CuMgIn<sub>4</sub>S<sub>8</sub> [R3m] by r2SCAN → resistivity–mean free path product along the worst axis 77.0 ×10⁻¹⁶ Ω m², spin polarization P of the electric current -100 %
CaNi<sub>4</sub>Sn<sub>2</sub> [I4/mcm] by r2SCAN → resistivity–mean free path product along the worst axis 21.1 ×10⁻¹⁶ Ω m²
YCuO<sub>3</sub> [P6<sub>3</sub>cm] by r2SCAN → resistivity–mean free path product along the worst axis 824 ×10⁻¹⁶ Ω m²
Ti<sub>8</sub>CO<sub>4</sub> [P-4m2] by r2SCAN → resistivity–mean free path product along the worst axis 19.5 ×10⁻¹⁶ Ω m²
CuZnAl [Pnma] by r2SCAN → resistivity–mean free path product along the worst axis 12.8 ×10⁻¹⁶ Ω m²
MgPdSn [Pnma] by r2SCAN → resistivity–mean free path product along the worst axis 26.1 ×10⁻¹⁶ Ω m²
Ni<sub>2</sub>PdGe<sub>2</sub> [Immm] by r2SCAN → resistivity–mean free path product along the worst axis 15.4 ×10⁻¹⁶ Ω m²
Ta<sub>3</sub>MnRu<sub>4</sub> [Pmmm] by r2SCAN → resistivity–mean free path product along the worst axis 71.3 ×10⁻¹⁶ Ω m², spin polarization P of the electric current 8 %
MnIrAl<sub>2</sub> [I4/mmm] by r2SCAN → resistivity–mean free path product along the worst axis 18.8 ×10⁻¹⁶ Ω m²
La2PtAuGe4 [Amm2] by r2SCAN → resistivity–mean free path product along the worst axis 34.7 ×10⁻¹⁶ Ω m²
La<sub>2</sub>Rh<sub>3</sub>ZnSn<sub>4</sub> [P-4m2] by r2SCAN → resistivity–mean free path product along the worst axis 30.2 ×10⁻¹⁶ Ω m²
Zr2CoPt3Si4 [P-4m2] by r2SCAN → resistivity–mean free path product along the worst axis 115 ×10⁻¹⁶ Ω m²
BaNi<sub>2</sub>In<sub>2</sub> [C2/m] by r2SCAN → resistivity–mean free path product along the worst axis 24.0 ×10⁻¹⁶ Ω m²
Nb<sub>5</sub>Rh [Cmmm] by r2SCAN → resistivity–mean free path product along the worst axis 14.3 ×10⁻¹⁶ Ω m²
NbV<sub>3</sub>Ru<sub>4</sub> [P4/mmm] by r2SCAN → resistivity–mean free path product along the worst axis 53.4 ×10⁻¹⁶ Ω m²
BaAg<sub>3</sub>Ge [I4mm] by r2SCAN → resistivity–mean free path product along the worst axis 27.1 ×10⁻¹⁶ Ω m²
LaAu3Ga7 [R-3c] by r2SCAN → resistivity–mean free path product along the worst axis 65.0 ×10⁻¹⁶ Ω m²
ZnSc<sub>4</sub>N<sub>2</sub>S [P-6m2] by r2SCAN → resistivity–mean free path product along the worst axis 53.5 ×10⁻¹⁶ Ω m²
Ce2Ir3Be [R-3m] by r2SCAN → resistivity–mean free path product along the worst axis 26.4 ×10⁻¹⁶ Ω m², spin polarization P of the electric current -18 %
Mg<sub>7</sub>Rh<sub>2</sub>In<sub>2</sub> [Immm] by r2SCAN → resistivity–mean free path product along the worst axis 19.2 ×10⁻¹⁶ Ω m²
SrRu<sub>2</sub>BP [I4mm] by r2SCAN → resistivity–mean free path product along the worst axis 81.5 ×10⁻¹⁶ Ω m²
Ni<sub>4</sub>PdPt<sub>3</sub> [P4mm] by r2SCAN → resistivity–mean free path product along the worst axis 12.9 ×10⁻¹⁶ Ω m², spin polarization P of the electric current 41 %
SrNiGeSi<sub>2</sub> [I4mm] by r2SCAN → resistivity–mean free path product along the worst axis 23.5 ×10⁻¹⁶ Ω m²
BaAu2ZnSn [I-4m2] by r2SCAN → resistivity–mean free path product along the worst axis 31.9 ×10⁻¹⁶ Ω m²